Calculated properties

Within GGA-PBEsol, LuMg3 in Pm-3m, #221 is found to have a V/N of 24 Å³ per atom.
Within GGA-PBEsol, AgAu6Sn5 in P3m1, #156 is found to have a mass density of 12.37 g/cm3, a mean distance to the closest neighbouring atom of 2.845 angstrom, an a-axis length of 3.342 angstrom, a lattice parameter c of 26.13 angstrom and an average nearest-neighbor distance at the 12-coordinate Sn site of 3.201 angstrom.